Computed values

With ωB97X-D3(BJ), we obtain for the product complex of the vapor-phase ligand redistribution AlH(CH3)2 + Zn(C2H5)2 → AlH(C2H5)(CH3) + Zn(C2H5)(CH3) (total electron spin 0) a Zn-C bond distance (bond that forms during the reaction) of 2.25 Å and a Zn-C MBO (bond formed on reaction) of 0.41. With ωB97X-D3(BJ), we obtain for gaseous Zn(iBu)⁻ (singlet, anion of: isobutylzinc) a distance between the central Zn atom and a coordinating C atom of 2.187 Å. Calculations on gaseous ZnMe(NSi2H6) (NSi2H6: disilylamido) with PBE0-D3(BJ) yield a Zn-C bond length (central atom to ligand) of 1.907 Å, a Zn-N bond length (central atom to ligand) of 1.832 Å, a central Zn atomic charge from intrinsic atomic orbitals of 1.26 e and a net atomic charge of the central zinc atom by Bader partitioning of 0.94 e. With PBE0-D3(BJ), we obtain for gaseous Zn(iPr)2 a Zn-C bond length (central atom to ligand) of 1.955 Å, a central Zn atomic charge from intrinsic atomic orbitals of 1.12 e and a net atomic charge of the central zinc atom by Bader partitioning of 0.79 e. With ωB97X-D3(BJ), we obtain for gaseous ZnMeF⁺ (doublet, cation of: fluoro(methyl)zinc) an interatomic distance d(Zn-C) of 2.169 Å, an interatomic distance d(Zn-F) of 1.721 Å and a C-Zn-F bond angle of 179 deg. Calculations on gaseous ZnMe2(NCMe) (NCMe: acetonitrile) with PBE0-D3(BJ) yield a Zn-C bond length (central atom to ligand) of 1.934 Å, a Zn-N bond length (central atom to ligand) of 2.612 Å, a central Zn atomic charge from intrinsic atomic orbitals of 1.21 e and a net atomic charge of the central zinc atom by Bader partitioning of 0.86 e. With ωB97X-D3(BJ), we obtain for gaseous Zn(iPr)2⁻ (doublet, anion of: diisopropylzinc) (remark: the ion is at best metastable) a distance between the central Zn atom and a coordinating C atom of 2.048 Å and a C–Zn–C angle of 125 deg. Calculations on gaseous ZnMe(NC4H8)⁺ (doublet, cation of: methyl(pyrrolidino)zinc) with ωB97X-D3(BJ) yield a distance between the central Zn atom and a coordinating C atom of 1.912 Å, an interatomic distance d(Zn-N) of 1.940 Å and a C-Zn-N bond angle of 180 deg. Calculations on gaseous Zn(tBu)2 with PBE0-D3(BJ) yield a Zn-C bond length (central atom to ligand) of 1.967 Å, a central Zn atomic charge from intrinsic atomic orbitals of 1.10 e and a net atomic charge of the central zinc atom by Bader partitioning of 0.78 e. Calculations on gaseous ZnMeI⁺ (doublet, cation of: iodo(methyl)zinc) with ωB97X-D3(BJ) yield an interatomic distance d(Zn-C) of 1.924 Å, an interatomic distance d(Zn-I) of 2.608 Å and a C-Zn-I bond angle of 180 deg. With ωB97X-D3(BJ), we obtain for gaseous ZnEt(NHtBu) (name: (tert-butylamido)(ethyl)zinc) a distance between the central Zn atom and a coordinating C atom of 1.941 Å, an interatomic distance d(Zn-N) of 1.816 Å and a C-Zn-N bond angle of 178 deg. With ωB97X-D3(BJ), we obtain for gaseous ZnMe2(PMe3) (name: dimethyl(trimethylphosphine)zinc) a distance between the central Zn atom and a coordinating C atom of 1.976 Å, an interatomic distance d(Zn-P) of 2.580 Å, a C–Zn–C angle of 157 deg, a C-Zn-P bond angle (min.) of 98 deg and a ∠(C–Zn–P)_max of 106 deg.